First-principles data

1. CaMo₂O₈Sr (I-4, No. 82): r2SCAN bulk modulus 79 GPa
2. NaLi2BiBr6 (R-3): PET-OMat-S (machine-learned potential) bulk modulus 13 GPa
3. AuMoZr₂ (P4/mmm, No. 123): PET-OMAD-S (machine-learned potential) bulk modulus 140 GPa
4. Ge₅Pb₃ (Amm2, No. 38): HSE06 bulk modulus 47 GPa